According to r2SCAN+rVV10, LiCl·H$_{2}$O (Pmma) has a net moment of 0.0 μB per atom.

At the r2SCAN level, Sr$_{6}$Nb$_{7}$O$_{21}$ (R$\bar{3}$) shows a shear modulus of 100 GPa and a Young's modulus of 256 GPa.

At the r2SCAN+rVV10 level, AgMg3GaTe5 (C222) shows a volume of 32 Å³ per atom.

According to r2SCAN, the (0001) surface of Y3Pt8Al19 (P63/mmc) has a work function of 4.4 eV.

According to r2SCAN, the (101) surface of ScNiSi (Pnma) (remark: on (101), next to Ni, Sc and Si) has a barrier to splitting gaseous N2 in r2SCAN of 0.41 eV, a barrier to splitting adsorbed N2 in r2SCAN of 1.19 eV, a transition-state energy for splitting N2 in r2SCAN of 0.41 eV and an energy of N2's fragments side by side in r2SCAN of -0.79 eV.

According to r2SCAN, Zn$_{2}$Al (P4/nmm) has a density of 5.86 g/cm³, an energy above competing phases of 22 meV/atom, a cohesive energy of 2.15 eV/atom and a states at Fermi level of 0.29 per eV per atom.

According to r2SCAN, CaCu2(BO3)2 (I-42m) has a bulk modulus of 89 GPa.

At the r2SCAN level, Be$_{12}$GeSi$_{8}$B$_{3}$C$_{9}$N$_{3}$ (P31m) shows a volume of 9 Å³ per atom.

At the HSE06 level, ordered In$_{0.5}$Ga$_{0.5}$P (Pmc2$_{1}$) shows a calculated least direct gap of 1.81 eV, a density of 4.46 g/cm³ and an energy above competing phases of 25 meV/atom. In the lab, In0.5Ga0.5P (alloy, F-43m) shows a band gap of 1.98 eV.

According to r2SCAN+rVV10, the (010) surface of AgCoTe4 (P21/c) has a surface energy of 0.5 J/m².

According to HSE06, ZnGaAl$_{2}$SiN$_{5}$ (P2$_{1}$) has a calculated band gap of 4.9 eV.

At the r2SCAN level, BaGeC$_{2}$ (Cmcm) shows a net moment of 0.0 μB per atom.

According to r2SCAN+rVV10, LiSc2I2Br (I4/mmm) has a calculated band gap of 0.8 eV.

At the r2SCAN level, $\mathrm{V_{Fe}}$ (q = 0) in MnFeNi$_{4}$Rh$_{2}$ (P4mm) (Fe-rich) shows a defect formation energy of 2.6 eV.

At the r2SCAN level, LiNi$_{8}$Ga$_{3}$O$_{16}$ (P$\bar{4}$m2) shows a volume of 10 Å³ per atom.

According to HSE06, Ba6Sn7S20 (C2/c) has a calculated band gap of 2.6 eV.

At the r2SCAN level, Pa$_{3}$Si (Pm$\bar{3}$m) shows a mean surface energy of the equilibrium shape of 1.54 J/m², a flatness of the equilibrium shape of 1, an elongation of the equilibrium shape of 1, a sphericity of the equilibrium shape of 0.93 and a formation energy of a 5 nm particle of -0.044 eV per atom.

According to PBEsol, Sc2Pt2In (P42/mnm) has a volume of 19 Å³ per atom.

According to r2SCAN+rVV10, Rb3Mg2ICl6 (I4/mmm) has a density of 3.12 g/cm³, an energy above competing phases of 37 meV/atom and a cohesive energy of 3.46 eV/atom.

According to G0W0 from r2SCAN, before the exciton, LiAg$_{2}$GaF$_{6}$ (P2$_{1}$/c) has a calculated band gap by G0W0, before the exciton of 5.71 eV.

According to r2SCAN, ReRh (Pmma) has a density of 17.12 g/cm³, an energy above competing phases of -19 meV/atom, a cohesive energy of 6.61 eV/atom and a states at Fermi level of 0.45 per eV per atom.

At the r2SCAN level, $\mathrm{V_{O}}$ (q = 0) in TlAg$_{3}$Al$_{4}$O$_{12}$ (Im$\bar{3}$) (O-rich) shows a defect formation energy of 2.4 eV.

According to r2SCAN, Y$_{2}$Ru$_{2}$In (P4/mbm) has a net moment of 0.0 μB per atom.

According to r2SCAN, Li$_{3}$Hf$_{7}$Ir$_{7}$Cu$_{3}$Ga$_{3}$Sb$_{4}$ (R3) has a bulk modulus of 145 GPa.